Calculated properties

| Formula | Symmetry | Functional | Result |
|---|---|---|---|
| Bi4SnS7 | Cm | r2SCAN+rVV10 | incompressibility 44 GPa |
| LiBiCdF6 | P-31c | r²SCAN | mh* (ab plane) 1.7 m₀; mh* along c 1.2 m₀ |
| LiTlPbCl4 | P21/m | r2SCAN+rVV10 shifted to the HSE06 gap | RI at 589 nm (along b) 2.03; principal refractive index at 589 nm (axis close to the bc-plane normal) 2.06; n(589 nm) at 4° from c 2.13 |
| CaMgAl3 | I-4m2 | r²SCAN | imaginary dielectric function ε2 (interband only) at 0.5 eV 17; imaginary dielectric function ε2 (interband only) at 0.75 eV 20; imaginary dielectric function ε2 (interband only) at 1 eV 30; imaginary dielectric function ε2 (interband only) at 1.25 eV 18; imaginary dielectric function ε2 (interband only) at 1.5 eV 31; imaginary dielectric function ε2 (interband only) at 2 eV 33 |
| Fe4SnSb12 | Im-3 | r²SCAN | partial DOS of Fe 3d states at EF per eV and Fe atom 0.43; partial DOS of Sn 5s states at EF per eV and Sn atom 0.048; partial DOS of Sn 5p states at EF per eV and Sn atom 0.52; partial DOS of Sb 5s states at EF per eV and Sb atom 0.023; partial DOS of Sb 5p states at EF per eV and Sb atom 0.14 |
| Y2RhAu | P4/mmm | r²SCAN | L* (CIELAB colour) 71; a* coordinate in CIELAB color space -1; CIELAB b* 9; CIELAB chroma C* 9 |
| Y4CoBi | P21/c | r²SCAN | formation energy from the elements -0.39 eV atom⁻¹ |
| CsRb2K3F6 | C2/m | r2SCAN shifted to the HSE06 gap | long-wavelength index of refraction 1.44; high-frequency dielectric constant ε∞ 2.07; 589 nm refractive index 1.44; Δn (long-wavelength limit) 0.002; double refraction for 589 nm light 0.002; V-number 90 |
| BaMgZnO3 | Cmcm | r²SCAN | principal EFG component Vzz at the Ba site 15.9 ×10²¹ V/m²; asymmetry parameter η of the Ba EFG tensor 0.02; magnitude of CQ(Ba) 90.5 MHz; frequency of the uppermost Ba NQR line 45.2 MHz; principal EFG component Vzz at the Mg site 1.17 ×10²¹ V/m²; asymmetry parameter η of the Mg EFG tensor 0.11 |
| Ba2Au3InSn4 | P-4m2 | r²SCAN | imaginary dielectric function ε2 (interband only) at 3 eV 14; imaginary dielectric function ε2 (interband only) at 5 eV 5.8 |
| Ta2VPt3 | Pmma | r²SCAN | shortest Ta–Pt bond length 2.78 Å; shortest V–Pt bond length 2.78 Å |
| LiCo(SeO4)2 | C2/m | HSE | calculated E_gap 2.53 eV |
| CoPt2Zn | Pmmm | r²SCAN | interband ε2 averaged over 800–2500 nm 24 |
| K2Cu3RuF12 | C2 | r²SCAN | mh* along c 15 m₀ |
| Sn7GeO16 | Immm | r²SCAN | shear modulus μ 101 GPa; tensile modulus 261 GPa; Poisson ratio (ν) 0.29; mass per unit volume 6.84 g/cm^3; bulk modulus under hydrostatic loading 205 GPa; elastic anisotropy (universal index) 1.6 |
| Cs2CoP4O12 | P21/c | r2SCAN+U | me* (DOS) 22 m₀; effective conduction band density of states (300 K) 2.6e+21 per cm³; gap to the next-higher conduction band in the same spin channel 0.00 eV; hole density-of-states effective mass 16 m₀; effective valence band density of states (300 K) 1.7e+21 per cm³; energy separation to the next valence band of the same spin 0.00 eV |
| RbBaBiO4 | I4mm | r²SCAN | shortest Bi–O bond length 2.03 Å; shortest Ba–O bond length 2.65 Å; shortest Rb–O bond length 2.72 Å |
| CaScTaIr2 | I-4m2 | r²SCAN | formation energy from the elements -0.69 eV atom⁻¹ |
| Fe3Co2Al3 | R3m | r²SCAN | total magnetic moment per atom 0.00 μ_B/atom |
| Ta3V7Si6 | P-62m | r²SCAN | Ta local moment 0.04 μ_B |
| C15H12S8 | P21/c | r2SCAN+rVV10 | mh* along c 1.2 m₀; m*h,b 2.5 m₀ |
| KOH·H2O | P21/c | r²SCAN | average K Bader charge 0.87 e; average O Bader charge -1.34 e; average H Bader charge 0.60 e |
| LiCeNp2Se4 | P2/m | r²SCAN | magnetic polarization J 0.57 T; spin polarisation at the Fermi level 44 % |
| ScPtZn4 | P6/mmm | r²SCAN | minimum Zn–Zn interatomic distance 2.49 Å; shortest Pt–Zn bond length 2.82 Å; shortest Sc–Pt bond length 2.83 Å |
| C28H24CoN6O8 | P-1 | r2SCAN+rVV10 shifted to the HSE06 gap | n(589 nm) at 33° from c 1.62; refractive index n at 39° from [010] (λ = 589 nm) 1.68; refractive index at 589 nm in a direction 31° from the a axis 1.92 |
| SrCaCuGeSi2 | Fmmm | r²SCAN | volume 21.9 Å3/atom |
| Sr3Cu8Zn3 | Immm | r²SCAN | average Sr Bader charge 1.33 e; average Cu Bader charge -0.45 e; average Zn Bader charge -0.13 e |
| Lu3Mn3Ga2Si | P-62m | r²SCAN | real part ε1 of the complex permittivity for 633 nm light -0.76; absorptive part ε2 of the complex permittivity for 633 nm light 21 |
| alpha-Sr3(PO4)2 | R-3m | r²SCAN | number of 3p electrons per phosphorus atom in filled states 1.0; occupied P 3p band center relative to the valence band maximum -4.67 eV; number of 2p electrons per oxygen atom in filled states 5.1; occupied O 2p band center relative to the valence band maximum -2.33 eV |
| KNaRhF6 | P312 | r²SCAN | magnitude of CQ(Na) 1.78 MHz; frequency of the uppermost Na NQR line 0.888 MHz; principal EFG component Vzz at the Rh site 23.6 ×10²¹ V/m²; asymmetry parameter η of the Rh EFG tensor 0.00; principal EFG component Vzz at the F site 16.5 ×10²¹ V/m²; asymmetry parameter η of the F EFG tensor 0.25 |
| Na5NbS4Cl2 | Amm2 | r2SCAN+rVV10 shifted to the HSE06 gap | index of refraction along a at a wavelength of 589 nm 2.01; RI at 589 nm (along b) 2.07; RI at 589 nm (along c) 2.08 |
| LaIr4In2Ge4 | I-42m | r²SCAN | number of 4p electrons per germanium atom in filled states 2.7; Ge 4p-band center vs. EF (occupied states) -3.97 eV |